When melt-quenched amorphous 86HfO2-14SiO2 (mol%) is calculated with r2SCAN+rVV10 (remark: a learned potential made the glass), the density is 8.420 g/cm3, the Young's modulus is 134 GPa, the avg. CN of cations is 6.01, the mean nearest-neighbour bond distance is 2.059 angstrom and the formation energy relative to the pure elements is -3.61 eV atom⁻¹.